Computed values

Crystal & Symmetry & Method & Result \\
\hline
NaSb & P2$_{1}$/c & r²SCAN+rVV10 & C44 10.7 GPa; C55 12.0 GPa; C66 9.6 GPa; C15 5.5 GPa; C25 -1.2 GPa; C35 -2.3 GPa \\
Ti8Rh7Al15 & Imm2 & r²SCAN & C11 288 GPa; C12 85.2 GPa; C13 106 GPa; C22 291 GPa; C23 97.9 GPa; C33 272 GPa \\